Simulation summary

Calculations on Zn substituting for Mn (site 1 of 2) in Mn3Co4Si (I4/mmm) (1 in 12) with GGA-PBEsol yield a substitution energy of 0.25 eV.
With rVV10, we obtain for Ir substituting for Ti in 1T-TiTe2 (P-3m1) (1 in 9) a substitution energy of 1.70 eV.
Calculations on Hg substituting for Au in KAuSe (Cmcm) (1 in 8) with optB88-vdW (remark: doubtful: it includes the strain energy of another functional's geometry) yield a substitution energy of 1.00 eV.
With mBEEF, we obtain for a Pb substitutional on Ni (Pb_Ni) in Cr3Si-type V3Ni (substitution level 1/8) (remark: doubtful: it includes the strain energy of another functional's geometry) a substitution energy of 2.23 eV.